First-principles data

WC run on Na2CdOTe [P4/mmm, no. 123] finished: power reflection coefficient at 589 nm = 26.81 %, n(589 nm) = 2.960, imaginary refractive index (589 nm) = 0.705, n(193 nm) = 1.507, imaginary refractive index (193 nm) = 1.438
TASK run on Mg5ZnO6 [P-6m2, no. 187] finished: power reflection coefficient at 589 nm = 5.233 %, n(589 nm) = 1.593, imaginary refractive index (589 nm) = 0.000, n(193 nm) = 1.727, imaginary refractive index (193 nm) = 0.145
r2SCAN+rVV10 run on SnHgSe2 [Pmmn, no. 59] finished: power reflection coefficient at 589 nm = 46.32 %, n(589 nm) = 4.603, n(193 nm) = 1.528, imaginary refractive index (193 nm) = 1.875
mBEEF run on B5N3As2 [Imm2, no. 44], in the unit cell of B5N3P2 finished: power reflection coefficient at 589 nm = 20.45 %, imaginary refractive index (589 nm) = 0.066, n(193 nm) = 3.377, imaginary refractive index (193 nm) = 1.256
DFT (PBEsol) run on CuRhSe2 [R-3m, no. 166] finished: power reflection coefficient at 589 nm = 67.19 %, n(589 nm) = 2.445, imaginary refractive index (589 nm) = 4.236, n(193 nm) = 1.368, imaginary refractive index (193 nm) = 1.875
SCAN run on Ba2AuTlO4 [P4/mmm, no. 123], in the unit cell of Ba2AuInO4 finished: power reflection coefficient at 589 nm = 16.32 %, n(589 nm) = 2.355, imaginary refractive index (589 nm) = 0.043, n(193 nm) = 1.762, imaginary refractive index (193 nm) = 1.041
rSCAN run on B5N3Sb2 [Imm2, no. 44] finished: power reflection coefficient at 589 nm = 61.66 %, imaginary refractive index (589 nm) = 2.909, n(193 nm) = 1.797, imaginary refractive index (193 nm) = 1.826
TASK run on Rb2NaAlCl6 [Fm-3m] finished: power reflection coefficient at 589 nm = 4.872 %, n(589 nm) = 1.567, imaginary refractive index (589 nm) = 0.000, n(193 nm) = 1.710, imaginary refractive index (193 nm) = 0.000
r2SCAN meta-GGA run on VCu2Al [Fm-3m, no. 225] finished: power reflection coefficient at 589 nm = 45.58 %, n(193 nm) = 1.478, imaginary refractive index (193 nm) = 2.737